r2SCAN on r2SCAN+rVV10 geometries gives a surface N atom (bonded to 3 H and Al; donating 2 H bonds to N, donating an H bond to O; 0.1 Å below the adsorbate-free surface's top heavy atom) beside reacted HCOOH (split into CHO2 (with no bond to the surface) and H (on N)) on AlN(0001) with 75% NH₂ and 25% NH₃ on the top-layer Al sites (coverage 1.00 per nm²) (remark: the slab has an unscreened polarization field; other products may be lower) a ground-state QTAIM charge of N of -1.54 e and a final-state Bader charge of N, including the core-hole charge of -1.46 e.

r²SCAN gives InGaZnO₄ in the R3m structure with 11.1% Sb occupancy of the Zn positions (dopant density 1.4×10²¹ cm⁻³) (crystal with Ga and Zn in separate layers, periodic array of neutral dopants, at the undoped r2SCAN lattice) (remark: not checked against measurements) a mean normal strain (εxx + εyy + εzz)/3 on freeing the cell of 0.624 %, a relative c-axis expansion expected on cell optimization of 1.057 %, a relative linear expansion perpendicular to c expected on cell optimization of 0.408 %, a relative change in lattice parameter per unit dopant concentration of 4.58 Å^3 and a calculated ΔEg from dopant-induced strain only of -0.083 eV.

harmonic transition-state theory on RPBE//rev-vdW-DF2 gives c-[CH(O)CHCHCHCHCH]* + O* → c-[CCHCH(O)CHCHCH]* + OH* on Ru(0001) a log10 of the forward rate constant in s⁻¹ at 200 °C, per site at unit coverages of -5.0, a log10 of the forward rate constant in s⁻¹ at 300 °C, per site at unit coverages of -1.8, a log10 of the forward rate constant in s⁻¹ at 400 °C, per site at unit coverages of 0.4 and a log10 of the reverse rate coefficient in s⁻¹ per surface site at 300 °C, for unit coverages of the reacting species of 6.6.

HSE06 on r2SCAN geometries gives a Ga atom (with a share of the trapped electrons; neighbours O at 1.89, 1.96 and 1.96 Å; nearest metal Ga at 2.51 Å; 1.84 Å from the defect) at an O vacancy (charge 0; the missing O was bonded to 1 In and 2 Ga; nearest metals Ga at 1.6 Å, Ga at 1.8 Å, In at 2.3 Å, Zn at 2.9 Å and Zn at 3.0 Å) in InGaZnO₄ (amorphous) (remark: such values missed their lab check; a learned potential made the glass) a gallium-71 quadrupolar coupling C_Q of -27.4 MHz and an EFG asymmetry parameter η of 0.46.

PBE0-D3(BJ) gives gaseous Zr(OH) an electric dipole moment of 0.78 D, a HOMO level of -4.34 eV, a calculated HOMO-LUMO separation of 2.61 eV, a ZPE of 31.2 kJ/mol, a standard molar entropy at 298 K of 253 J/(mol K) and a strongest IR band position (harmonic) of 3993 1/cm.

r2SCAN ΔSCF gives a fluorine interstitial defect next to a hydrogen interstitial defect in cubic indium(III) oxide (charge 0, atom: O with 1 H at 0.98 Å, 3 In at 2.13 to 2.25 Å, 1 F at 2.51 Å and 2 O at 2.64 to 2.65 Å, 1.0 Å from the defect) (remark: such values missed their lab check) an O 1s BE shift vs. pristine crystal of 1.53 eV, an O 1s BE shift due to initial-state effects, relative to the perfect lattice of 0.70 eV and a screening contribution to the O 1s binding-energy shift with respect to the pristine crystal of 0.83 eV.

PBEsol + dilute-defect thermodynamics with r2SCAN vibrations predicts that interstitial Ta in Ta2Si (I4/mcm) (in an open site, not as a dumbbell, lowest such form found) (remark: not checked against measurements) has a log10 ceq (per lattice site) at 400 °C, stoichiometric composition of -55.1, a log10 of the equilibrium defect site fraction (per lattice site) at 400 °C, 0.2 at.% Si excess of -60.0 and a log10 of the equilibrium defect site fraction (per lattice site) at 400 °C, 0.2 at.% Ta excess of -48.5.

ωB97M-V without VV10//ωB97X-D3(BJ) predicts that gaseous Sn(hmds) (name: (bis(trimethylsilyl)amido)tin) has a μ of 0.00 D.